{"compound": "4H-polytype SiC(000-1) with a single H on each top C atom, after it has adsorbed 1.0 HCl per nm²", "system": "reaction HCl(g) → HCl(surface, split or whole), 0.98 nm² cell", "method": "RPBE//r2SCAN+rVV10", "remark": "r2SCAN+rVV10 missed its lab check on metals; a rebuilt layer, which a real surface needn't reach; on the hexagonally stacked one of this polytype's two terraces", "average ΔE of reaction over the coverage range from zero to the present coverage [eV]": -0.13}
{"compound": "interfacial Ag in the Mo(110)/Si3N4(0001) coincidence interface (beta polymorph of Si3N4)", "system": "substituting for Mo 1.2 Å from the interface plane, one solute atom per 1.05 nm², matched at 15:2 surface cells, rotated by 19.5°, Si3N4 strained by 3.6% and 1.5%", "method": "r2SCAN meta-GGA", "remark": "not checked against measurements; an idealized interface, with no sites tried inside the Si3N4", "energy of the segregated solute minus that of the solute on a substitutional site in bulk Mo [eV]": -1.32}
{"compound": "amorphous In-Zn oxide (In:Zn = 5:1)", "system": "defect-free", "method": "r2SCAN meta-GGA", "remark": "such values missed their lab check, which had only other elements; a learned potential made the glass", "average absolute indium-115 quadrupole coupling constant C_Q (mean of 7 quenched samples) [MHz]": 203, "average absolute indium-115 quadrupole coupling constant C_Q (smallest of 7 quenched samples) [MHz]": 188, "largest site-averaged ¹¹⁵In C_Q magnitude among 7 quenched models [MHz]": 210, "1σ spread of the average magnitude of the ¹¹⁵In nuclear quadrupole coupling constant (C_Q) over 7 quenched structures [MHz]": 8}
{"compound": "monoclinic hafnium oxide", "space_group": "P21/c, No. 14", "system": "Sr-Li pair (Sr_Hf–Li_i), charge 0, spin 1/2, about C1 symmetry, nucleus: Hf with 7 O at 2.02 to 2.21 Å, 2.2 Å from the atom with the most spin", "method": "HSE06 hybrid DFT", "remark": "this charge is never the stable one", "atomic spin population (Voronoi partitioning) [electrons]": -0.004, "d-projected spin magnetization within the atom's PAW sphere [electrons]": -0.004}